Simulation summary

Calculations on HgBiP [P3m1] with DFT-LDA yield a density of states within about 0.2 eV of the Fermi energy of 0.334 states/eV per atom. With HSE06 hybrid DFT, we obtain for MoTa2V3C6 [P4mm, No. 99] a cell volume per atom of 9.9 Å3/atom. With PET-OMAD-S (machine-learned potential), we obtain for BiSrRbBr6 [P312, No. 149] a Hill shear modulus of 3.58 GPa, an E_VRH of 9.60 GPa, an elastic modulus C11 of 20.38 GPa, an elastic modulus C12 of 12.76 GPa, an elastic modulus C13 of 6.93 GPa and an elastic modulus C33 of 8.80 GPa. With GGA-PBEsol, we obtain for AlZnLa [C2/m, No. 12] a λep of 0.649 and an electronic MFP λe (T = 300 K) of 2.964 nm. Calculations on NbWCN [Pmma, No. 51] (with the lattice vectors of TaNbCN) with GGA-PBEsol yield a λep of 0.369 and an electronic MFP λe (T = 300 K) of 7.940 nm. With GGA-PBEsol, we obtain for Li4NCl [R-3m, No. 166] (-0.5% biaxial strain parallel to (0001)) an electron effective mass m* of 0.42 m_e. Calculations on Sc3Cd3As3SeS2 [Cm, No. 8] with HSE06 hybrid DFT yield a formation enthalpy of -0.98 eV/atom. Calculations on Si9C [R3m, No. 160] with r2SCAN+rVV10+SOC yield a cell volume per atom of 18.1 Å3/atom. Calculations on PdNi3Si4 [Amm2] (+2% biaxial strain in the (100) plane, other dimensions held) with r2SCAN meta-GGA yield an average nearest-neighbour interatomic distance of 2.372 angstrom, a shortest Si nearest-neighbour distance of 2.359 angstrom and a longest Si–neighbour distance in the first coordination sphere of 2.957 angstrom. Calculations on Ni2PtPdGeSi [P4mm, No. 99] (uniaxial strain ε = -0.8% along [110]) with SG4 yield a density of states within about 0.2 eV of the Fermi energy of 0.177 states/eV per atom, an elastic strain energy of 0.666 meV/atom and a uniaxial tensile stress (negative in compression) of -2.036 GPa. With GGA-PBEsol, we obtain for Ca4As2BrI [R-3m, No. 166] (under +1.5% shear between [11-20] and [1-100]) an elastic strain energy of 0.493 meV/atom and a shearing stress (τ) of 0.369 GPa. Calculations on SrThBr6 [C2/m] with DD-RSH-CAM yield a theoretical energy gap of 6.46 eV. With GGA-PBEsol, we obtain for NiPd2Sc3 [P4/mmm, No. 123] a density of states within about 0.2 eV of the Fermi energy of 0.621 states/eV per atom. With DFT-LDA, we obtain for GaAuMgSe3 [Cm, No. 8] (with the lattice vectors of MgAgGaSe3) a density of states within about 0.2 eV of the Fermi energy of 0.043 states/eV per atom. Calculations on NiCo5 [P4/mmm, No. 123] (with the lattice vectors of Rh5Ni) with GGA-PBEsol yield a density of states within about 0.2 eV of the Fermi energy of 1.370 states/eV per atom, a spin polarisation near the Fermi level of -74.34 % and a highest spin magnetic moment among all atomic sites of 1.876 μB. With HISS, we obtain for K2ZnSnSeTe3 [Cm] a cell volume per atom of 35.2 Å3/atom.